compound & symmetry & system & theory & density of states within about 0.4 eV of the Fermi level [states/eV per atom] & spin polarisation near the Fermi level [%] & net spin moment of the cell [μB] & largest spin moment on one atom [μB] \\
\hline
CoFe7 & Im-3m & Mn_{Co} defect, substitution level 1/4 & PBE & 0.825 & 18.37 & 71.65 & 2.499 \\